DFT results

| crystal | symmetry | method | result |
|---|---|---|---|
| Al2GaLaPt4 | R-3m, rhombohedral | DFT-r2SCAN | avg. Bader vol. (La) 21.4 Å^3; avg. Bader vol. (Pt) 24.7 Å^3; avg. Bader vol. (Ga) 9.8 Å^3; avg. Bader vol. (Al) 6.3 Å^3 |
| Ce3Cs4S8Y | R-3m, rhombohedral | r²SCAN+rVV10 | avg. Bader vol. (Cs) 36.7 Å^3; avg. Bader vol. (Ce) 20.7 Å^3; avg. Bader vol. (Y) 15.1 Å^3; avg. Bader vol. (S) 33.6 Å^3 |
| ScPd4Sn | C2/m | DFT-r2SCAN | avg. Bader vol. (Sc) 10.0 Å^3; avg. Bader vol. (Pd) 17.9 Å^3; avg. Bader vol. (Sn) 17.3 Å^3 |
| Cu3Ge4MgSr2 | P-4m2, tetragonal | DFT-r2SCAN | avg. Bader vol. (Sr) 18.3 Å^3; avg. Bader vol. (Mg) 6.5 Å^3; avg. Bader vol. (Cu) 17.2 Å^3; avg. Bader vol. (Ge) 25.0 Å^3 |
| RhSbSr | P2_1/c, monoclinic | r²SCAN+rVV10 | avg. Bader vol. (Sr) 20.1 Å^3; avg. Bader vol. (Rh) 25.9 Å^3; avg. Bader vol. (Sb) 30.9 Å^3 |
| MnSb2Sc | P4/nmm, tetragonal | DFT-r2SCAN | avg. Bader vol. (Sc) 12.7 Å^3; avg. Bader vol. (Mn) 15.7 Å^3; avg. Bader vol. (Sb) 30.5 Å^3 |
| CuY2Zn5 | Cmcm, orthorhombic | DFT-r2SCAN | avg. Bader vol. (Y) 16.5 Å^3; avg. Bader vol. (Cu) 22.3 Å^3; avg. Bader vol. (Zn) 18.1 Å^3 |
| O7Sc2Te2 | C2/c, monoclinic | DFT-r2SCAN | avg. Bader vol. (Sc) 8.8 Å^3; avg. Bader vol. (Te) 19.1 Å^3; avg. Bader vol. (O) 15.7 Å^3 |
| F6HNp | C2/m, monoclinic | r²SCAN+rVV10 | avg. Bader vol. (Np) 15.1 Å^3; avg. Bader vol. (H) 0.8 Å^3; avg. Bader vol. (F) 15.0 Å^3 |
| NbPd6V | P4/mmm, tetragonal | DFT-r2SCAN | avg. Bader vol. (Nb) 12.7 Å^3; avg. Bader vol. (V) 10.7 Å^3; avg. Bader vol. (Pd) 16.2 Å^3 |
| BiCFO3 | P-62m, hexagonal | DFT-r2SCAN | avg. Bader vol. (Bi) 15.9 Å^3; avg. Bader vol. (C) 3.0 Å^3; avg. Bader vol. (O) 13.2 Å^3; avg. Bader vol. (F) 12.1 Å^3 |
| Al3SnY4 | Pmm2, orthorhombic | DFT-r2SCAN | avg. Bader vol. (Y) 18.8 Å^3; avg. Bader vol. (Al) 31.0 Å^3; avg. Bader vol. (Sn) 39.6 Å^3 |
| Ag2Al2Te3Se | C2 | r²SCAN+rVV10 | avg. Bader vol. (Ag) 24.5 Å^3; avg. Bader vol. (Al) 7.9 Å^3; avg. Bader vol. (Te) 43.1 Å^3; avg. Bader vol. (Se) 35.4 Å^3 |
| AuNiZn | Cm, monoclinic | DFT-r2SCAN | avg. Bader vol. (Ni) 12.0 Å^3; avg. Bader vol. (Au) 18.1 Å^3; avg. Bader vol. (Zn) 11.2 Å^3 |
| Ba2F6Zn | I4/mmm, tetragonal | DFT-r2SCAN | avg. Bader vol. (Ba) 23.2 Å^3; avg. Bader vol. (Zn) 8.2 Å^3; avg. Bader vol. (F) 13.5 Å^3 |
| Pa2Rb2S5 | Cmce, orthorhombic | r²SCAN+rVV10 | avg. Bader vol. (Rb) 27.2 Å^3; avg. Bader vol. (Pa) 19.1 Å^3; avg. Bader vol. (S) 27.9 Å^3 |